Computed values

We ran DFT (r2SCAN) on Ta3AlC2 (space group P6_3/mmc) ([0001] axis strained uniaxially by +1%) and found that its strain averaged over the two transverse directions is -0.221 %.